First-principles data

| Crystal | Symmetry | System | Theory | Remark | Surface energy [J/m²] |
|---|---|---|---|---|---|
| foordite Nb2SnO6 | - | (001) surface plane, 8.3 Å slab | DFT-r2SCAN | - | 0.78 |
| Zr-Cu-Sn compound ZrCu2Sn | P63/mmc | (10-10) surface plane, 11.1 Å slab | MACE-MPA-0 (machine-learned potential) | - | 1.51 |
| Y6BSe3S2 | C2/m | (010) surface plane, 17.6 Å slab | DFT-PBEsol | - | 1.00 |
| scandium rhodium germanide ScRhGe | Pnma | (010) surface plane, 6.2 Å slab | PET-OMat-S (machine-learned potential) | - | 1.56 |
| scandium cobalt silicide Sc2Co3Si | P63/mmc | (10-10) surface plane, 12.9 Å slab | HISS | doubtful: it includes the strain energy of another functional's geometry | 2.19 |
| titanium tin oxide Ti6Sn2O | Fm-3m | (111) surface plane, 4.8 Å slab | DFT-HSE06 | doubtful: it includes the strain energy of another functional's geometry | 1.70 |
| eta-Sn4Au | Ccce | (010) surface plane, 5.9 Å slab | DFT-HSE06 | doubtful: it includes the strain energy of another functional's geometry | 0.36 |
| PbBrI | Pnma | (110) surface plane, 10.0 Å slab | DFT-HSE06 | doubtful: it includes the strain energy of another functional's geometry | 0.15 |